First-principles data

Within HSEsol, a neutral vacant magnesium site (Va_Mg) (4-fold site) in Mg5Ga4Al4 (space group P-1, triclinic) (26 atoms per supercell) is found to have a DOS within ~0.4 eV of E_F of 0.367 states/eV per atom.